compound; symmetry; case; method; result
TaW5Mo4; P4/mmm; +3% biaxial strain in the (001) plane, other dimensions held; PBEsol+DMFT; theoretical energy gap 0.00 eV
SnGe4Se5; Immm; -; PET-MAD-S 1.6 (machine-learned potential); lowest ω_opt(Γ) (< 0 if imaginary) -104.5 cm^-1
ordered Sn0.5Ge0.5Pb3; Pmm2, orthorhombic; -; r²SCAN; longest Pb bond length in the first coordination shell 2.994 Å
monoclinic AlNbO4; C2/m, monoclinic; sheared by +3% between the [100] and [010] axes; HSE; theoretical energy gap 5.21 eV